According to DFT-PBEsol, the (110) surface of Cs2TaF2Br4 (C2/m) (6.1 Å film) has a surface energy of 0.06 J/m2. According to r²SCAN+SOC, the (110) surface of AuAg5 (P4/mmm) (6.1 Å film) (remark: doubtful: it includes the strain energy of another functional's geometry) has a surface energy of 1.06 J/m2. According to r²SCAN+rVV10, the (10-10) surface of V2Mo3Cr4 (P-3m1) (14.5 Å film) has a surface energy of 3.71 J/m2. According to BEEF-vdW, a (112̄0) slab of BaAuO₂ (R3̄m) (6.3 Å slab) (remark: doubtful: it includes the strain energy of another functional's geometry) has a surface energy of 0.42 J/m2.